First-principles data

Within r2SCAN, the point defect Pb_Ag in AgNiCo₂ (I4/mmm) (1 of 9 replaced) is found to have a density of states within about 0.4 eV of the Fermi level of 0.873 states/eV per atom, a spin polarisation near the Fermi level of -67.16 % and a largest spin moment on one atom of 2.048 μB.
Within r²SCAN+SOC, the neutral point defect Laᵢ in Rh₃La₄ (I4̄3d) (calculated in a cell of 28 atoms) (remark: doubtful: the average over energy may be far from the value at the Fermi level itself, and can even change the other way) is found to have a density of states within about 0.4 eV of the Fermi level of 0.685 states/eV per atom.
A neutral P-on-Ge antisite in MgGeP2 (P-4m2) (32-atom cell, from the pure elements) was studied in r2SCAN, where its defect formation energy equals 1.17 eV.
Within r²SCAN+D3(BJ)-ATM, Ga₂V₃N (P4₁32) is found to have a density of states within about 0.4 eV of the Fermi level of 0.581 states/eV per atom.
A (112̄0)-oriented surface of HfYP₂ (R3̄m) (5.7 Å thick film) was studied in HSE06, where its work function equals 3.79 eV.
The neutral point defect V_Mo in MoW₂S₅Te (P3m1) (36-atom supercell, elemental reference states) was studied in SCAN+rVV10 (remark: doubtful: it includes the strain energy of another functional's geometry), where its defect formation energy equals 6.79 eV.
Within r2SCAN, Hf2TeSe (Pc) is found to have an energy of formation of -0.96 eV/atom.
A (110)-oriented surface of CuRu₄Zr₅ (P4/mmm) (9.1 Å thick film) was studied in HSE06, where its work function equals 4.23 eV.
Within LDA, the neutral point defect Hᵢ in Al₃Ga₄P₃As₄ (Cm) (calculated in a cell of 28 atoms) (remark: doubtful) is found to have a net spin moment of the cell of 0.001 μB and a largest spin moment on one atom of 0.000 μB.
The point defect Pb_Sb in NiLaSb (P6₃/mmc) (1 of 8 replaced) was studied in r2SCAN, where its density of states within about 0.4 eV of the Fermi level equals 0.524 states/eV per atom.
Within r2SCAN, the point defect Au_Co in Al₄Ni₃Co (P4/mmm) (1 of 8 replaced) is found to have a density of states within about 0.4 eV of the Fermi level of 0.381 states/eV per atom, a spin polarisation near the Fermi level of -3.59 %, a net spin moment of the cell of 8.971 μB and a largest spin moment on one atom of 1.244 μB.
Within r2SCAN, Al substituting for Fe (next to 5 Co and 3 Fe) in Fe5Co3 (R-3m) (1 in 20) is found to have a lattice constant a of 4.010 Å, a lattice constant c of 19.67 Å, a mean distance from the doped site to its 8 nearest neighbours of 2.492 Å and a change in volume per atom of 0.143 %.
Ag₆Rh₂NdLa₇ (Fmm2) was studied in PBEsol, where its energy of formation equals -0.33 eV/atom.
Al₃PdCe (I4mm) was studied in PET-OMat-S (machine-learned potential), where its volume equals 19.8 Å³/atom.
CuZrHf₄ (P4/mmm) was studied in TM (remark: doubtful: it includes the strain energy of another functional's geometry), where its energy of formation equals -0.03 eV/atom.
The neutral point defect Alᵢ in AlCrHfC (P6̄m2) (32-atom supercell, elemental reference states) was studied in rev-vdW-DF2 (remark: doubtful: it includes the strain energy of another functional's geometry), where its defect formation energy equals 0.93 eV.
Within r2SCAN, the neutral point defect v_V (site 2 of 2) in GaV₃N (Cmcm) (calculated in a cell of 30 atoms) is found to have a density of states within about 0.4 eV of the Fermi level of 0.682 states/eV per atom.
A (112̄0)-oriented surface of Ni₄PdCo₂ (R3̄m) (5.0 Å thick film) was studied in r²SCAN+rVV10, where its net moment equals 1.08 μB/atom.
The point defect P_O (next to 2 In and 1 Sc) in InScK₂O₄ (P2/m) (1 of 16 replaced) was studied in PBEsol, where its net spin moment of the cell equals 1 μB and its largest spin moment on one atom equals 0.438 μB.
A (110)-oriented surface of NbVO₄ (C2/c) (8.8 Å thick film) was studied in r2SCAN, where its electron affinity equals 4.36 eV.
PbFrCO₃F (P6̄m2) was studied in N12-SX, where its theoretical smallest direct gap equals 5.207 eV.
A (100)-oriented surface of Rh₈Ru (I4/mmm) (16.0 Å thick film) was studied in HSE06, where its work function equals 4.36 eV.
A (001)-oriented surface of La₃PSe₂ (Immm) (12.8 Å thick film) was studied in r²SCAN+SOC, where its work function equals 2.40 eV.
Within LDA, ReCl₂Br₂ (Immm) is found to have a largest spin moment on one atom of 0.786 μB.
Within WC, the point defect Cu_Mg (site 1 of 2) in SnMg₂GeN₄ (Pc) (25% Cu doping) is found to have a net spin moment of the cell of 1 μB and a largest spin moment on one atom of 0.466 μB.
The (100) surface of BaSn2O3 (Imma) (9.2 Å film) was studied in WC, where its ionization energy equals 3.95 eV.
Within HISS+SOC, a (010)-oriented surface of RuLaSi₂ (P2₁/m) (8.2 Å thick film) is found to have a work function of 3.71 eV.
The point defect Al_Zn in ZnAu₂At₄ (P4̄2m) (1 of 4 replaced) was studied in r2SCAN, where its lattice constant a equals 6.649 Å, its lattice constant c equals 6.172 Å, its mean distance from the doped site to its 4 nearest neighbours equals 2.696 Å and its change in volume per atom equals 2.299 %.
Within AM05, ordered Sn₀.₂₅Ge₀.₇₅ (R3̄m) is found to have a density of states within about 0.4 eV of the Fermi level of 0.065 states/eV per atom.
A (112̄0)-oriented surface of In₄N₃As (P3m1) (5.5 Å thick film) was studied in r2SCAN, where its surface energy equals 0.88 J/m2.
In₂ZnSiN₄ (Fmm2) was studied in PBEsol, where its hole mass (harmonic mean over directions) equals 1.031 m_e.
CdBeSe₂ (Pna2₁) was studied in PET-OMat-S (machine-learned potential), where its volume equals 22.7 Å³/atom.